Calculations on orthorhombic LaLuO₃ with r²SCAN yield an electric field gradient (EFG) Vzz at lanthanum nuclei of -14.8 ×10²¹ V/m², an EFG asymmetry (La) of 0.42, a magnitude of the La quadrupole coupling constant of 73.8 MHz, a max. NQR freq. (La) of 15.5 MHz, an electric field gradient (EFG) Vzz at lutetium nuclei of 6.09 ×10²¹ V/m² and an EFG asymmetry (Lu) of 0.65. With r²SCAN+rVV10, we obtain for Na₃Tl₃CaCl₈ (#166) an electric field gradient (EFG) Vzz at sodium nuclei of 0.161 ×10²¹ V/m², an EFG asymmetry (Na) of 0.35, a magnitude of the Na quadrupole coupling constant of 0.404 MHz, a max. NQR freq. (Na) of 0.206 MHz, an electric field gradient (EFG) Vzz at thallium nuclei of -7.78 ×10²¹ V/m² and an EFG asymmetry (Tl) of 0.11. Calculations on Ca₄Pd₃Ge (#25) with r²SCAN yield an electric field gradient (EFG) Vzz at germanium nuclei of 6.55 ×10²¹ V/m², an EFG asymmetry (Ge) of 0.60, a magnitude of the Ge quadrupole coupling constant of 31.1 MHz and a max. NQR freq. (Ge) of 5.02 MHz. Calculations on Y₂CuAg (#38) with r²SCAN yield an electric field gradient (EFG) Vzz at copper nuclei of -3.62 ×10²¹ V/m², an EFG asymmetry (Cu) of 0.43, a magnitude of the Cu quadrupole coupling constant of 19.2 MHz, a max. NQR freq. (Cu) of 9.91 MHz, an electric field gradient (EFG) Vzz at silver nuclei of -9.13 ×10²¹ V/m² and an EFG asymmetry (Ag) of 0.57.